Compound & Case & Functional & Remark & Result \\
\hline
amorphous Al2O3 surface with an OH density of 7.2 nm⁻² & reaction O-H* + WF6 → O-WF5* + HF at a full inhibitor layer of aniline (bound by aniline + OH* → C6H6N* + H2O; 4.5 per nm²), lateral cell area 1.11 nm², under 10 Pa of gas & transition-state theory on HSE06-D3(BJ)//r2SCAN+rVV10 & not checked against measurements; a higher saddle may lie on the way; an unconfirmed saddle; one patch of a glass that a learned potential made; the slab has a lower form; with estimated vibrations & log₁₀ of the net reaction rate per surface site (s⁻¹) at 250 °C, side reactions ignored -24.6; log₁₀ of the net reaction rate per surface site (s⁻¹) at 400 °C, side reactions ignored -19.3; log₁₀ of the net reaction rate per surface site (s⁻¹) at 550 °C, side reactions ignored -15.9 \\
bare tungsten(110) & reaction Hf(NMe2)4 → C8H23HfN4* + H* (by C-H scission; Hf(NMe2)4 = tetrakis(dimethylamido)hafnium) at a full inhibitor layer of trimethylamine (bound by NMe3 → C3H8N* + ½ H2; 3.4 per nm²), less one molecule per cell,, lateral cell area 1.48 nm², under 10 Pa of gas & transition-state theory on optB88-vdW//r2SCAN+rVV10 & not checked against measurements; assumes that the H is carried off; with estimated vibrations & log₁₀ of the net reaction rate per surface site (s⁻¹) at 150 °C, side reactions ignored -8.0; log₁₀ of the net reaction rate per surface site (s⁻¹) at 250 °C, side reactions ignored -7.8; log₁₀ of the net reaction rate per surface site (s⁻¹) at 350 °C, side reactions ignored -7.6 \\
bare Ru(0001) & reaction Hf(OtBu)4 → Hf(OtBu)3* + OtBu* (Hf(OtBu)4 = tetrakis(tert-butoxo)hafnium) at a full inhibitor layer of 3-hexyne (bound by hexyne → C6H9* + ½ H2; 3.2 per nm²), 1.57 nm² cell, gas at 10 Pa & transition-state theory on rev-vdW-DF2//r2SCAN+rVV10 & not checked against measurements; from a constrained structure, not a true saddle; the final products' energy is unknown; the inhibitors move aside, over an unknown barrier; with estimated vibrations & log₁₀ of the net reaction rate per surface site (s⁻¹) at 150 °C, side reactions ignored -61.4; log₁₀ of the net reaction rate per surface site (s⁻¹) at 250 °C, side reactions ignored -50.7; log₁₀ of the net reaction rate per surface site (s⁻¹) at 350 °C, side reactions ignored -43.3 \\
α-cristobalite SiO2(101) with 4.9 Si-H per nm² & reaction Si-H* + HfCl4 → Si-Cl* + HfHCl3, 1.63 nm² cell, gas at 10 Pa & transition-state theory on optB88-vdW//r2SCAN+rVV10 & r2SCAN+rVV10 missed its lab check on sticking probabilities & log₁₀ of the net reaction rate per surface site (s⁻¹) at 150 °C, side reactions ignored -9.0; log₁₀ of the net reaction rate per surface site (s⁻¹) at 250 °C, side reactions ignored -7.4; log₁₀ of the net reaction rate per surface site (s⁻¹) at 350 °C, side reactions ignored -6.3; log₁₀ of the net reaction rate per surface site (s⁻¹) at 450 °C, side reactions ignored -5.4 \\
bare amorphous HfO2 & reaction MoO2Cl2 → MoO2Cl* + Cl* at a full inhibitor layer of (dimethylamino)trimethylsilane (bound by SiMe3(NMe2) → SiC3H9* + C2H6N*; 0.8 per nm²), 1.19 nm² cell, gas at 10 Pa & transition-state theory on optB88-vdW//r2SCAN+rVV10 & not checked against measurements; one patch of a glass that a learned potential made; the product can fall back, so it assumes a further step that takes 1 s; with estimated vibrations & log₁₀ of the net reaction rate per surface site (s⁻¹) at 250 °C, side reactions ignored -1.5; log₁₀ of the net reaction rate per surface site (s⁻¹) at 400 °C, side reactions ignored -3.8; log₁₀ of the net reaction rate per surface site (s⁻¹) at 550 °C, side reactions ignored -5.5 \\
bare Cu(111) & reaction [C6H6N]* + SiH2I2 → I* + [C6H6N]SiH2I at a full inhibitor layer of aniline (bound by aniline → C6H6N* + ½ H2; 5.4 per nm²), less one molecule per cell,, 1.48 nm² cell, gas at 10 Pa & transition-state theory on r2SCAN+rVV10 & not checked against measurements; from a constrained structure, not a true saddle; the top may be a constrained point on the way into the layer; with estimated vibrations & log₁₀ of the net reaction rate per surface site (s⁻¹) at 250 °C, side reactions ignored -4.3; log₁₀ of the net reaction rate per surface site (s⁻¹) at 400 °C, side reactions ignored -3.1; log₁₀ of the net reaction rate per surface site (s⁻¹) at 550 °C, side reactions ignored -2.3 \\
amorphous Si3N4 with 4.3 NH2 and 4.3 NH per 100 Å² of surface & reaction N-H* + Hf(MeCp)2Me2 → N-Hf(MeCp)2Me* + CH4 (Hf(MeCp)2Me2 = dimethylbis(methylcyclopentadienyl)hafnium), lateral cell area 2.33 nm², under 10 Pa of gas & transition-state theory on ωB97M-V//r2SCAN+rVV10 & r2SCAN+rVV10 missed its lab check on sticking probabilities; its edge-sharing tetrahedra may be unusually reactive; one patch of a glass that a learned potential made; the slab has a lower form & log₁₀ of the net reaction rate per surface site (s⁻¹) at 150 °C, side reactions ignored -5.9; log₁₀ of the net reaction rate per surface site (s⁻¹) at 250 °C, side reactions ignored -5.4; log₁₀ of the net reaction rate per surface site (s⁻¹) at 350 °C, side reactions ignored -5.1; log₁₀ of the net reaction rate per surface site (s⁻¹) at 450 °C, side reactions ignored -4.8 \\
bare TiN(100) & reaction [C2H2N3]* + Ru(tmm)(CO)3 → [C2H2N3]Ru(tmm)(CO)2* + CO (Ru(tmm)(CO)3 = tricarbonyl(trimethylenemethane)ruthenium) at a full inhibitor layer of 1,2,4-triazole (bound by triazole → C2H2N3* + ½ H2; 5.6 per nm²), less one molecule per cell,, 1.78 nm² cell, gas at 10 Pa & transition-state theory on r2SCAN+rVV10 & not checked against measurements; its electronic state is in doubt; with estimated vibrations & log₁₀ of the net reaction rate per surface site (s⁻¹) at 150 °C, side reactions ignored -11.5; log₁₀ of the net reaction rate per surface site (s⁻¹) at 250 °C, side reactions ignored -9.8; log₁₀ of the net reaction rate per surface site (s⁻¹) at 350 °C, side reactions ignored -8.6 \\
bare molybdenum(110) & reaction MoO2Cl2 → MoO2Cl2* (between the inhibitors) at a full inhibitor layer of hexafluoroacetylacetone (enol) (bound by Hhfac → C5HO2F6* + ½ H2; 2.6 per nm²), lateral cell area 1.54 nm², under 10 Pa of gas & transition-state theory on r2SCAN+rVV10 & not checked against measurements; from a constrained structure, not a true saddle; the inhibitors move aside, over an unknown barrier; the top may be a constrained point on the way into the layer; with estimated vibrations & log₁₀ of the net reaction rate per surface site (s⁻¹) at 250 °C, side reactions ignored -6.9; log₁₀ of the net reaction rate per surface site (s⁻¹) at 400 °C, side reactions ignored -5.5; log₁₀ of the net reaction rate per surface site (s⁻¹) at 550 °C, side reactions ignored -4.5 \\
amorphous Ta2O5 surface with an OH density of 4.7 nm⁻² & reaction MoCl5 → MoCl4* + Cl* at a full inhibitor layer of aniline (bound by aniline + OH* → C6H6N* + H2O; 3.9 per nm²), less one molecule per cell,, lateral cell area 1.27 nm², under 10 Pa of gas & transition-state theory on r2SCAN+rVV10 & not checked against measurements; a product has no bond to the surface, and might desorb; an unconfirmed saddle; one patch of a glass that a learned potential made; the adsorbed precursor is ionized, so this holds only at about one per cell; the product can fall back, so it assumes a further step that takes 1 s; the slab has a lower form; with estimated vibrations & log₁₀ of the net reaction rate per surface site (s⁻¹) at 250 °C, side reactions ignored -6.1; log₁₀ of the net reaction rate per surface site (s⁻¹) at 400 °C, side reactions ignored -7.7; log₁₀ of the net reaction rate per surface site (s⁻¹) at 550 °C, side reactions ignored -8.6 \\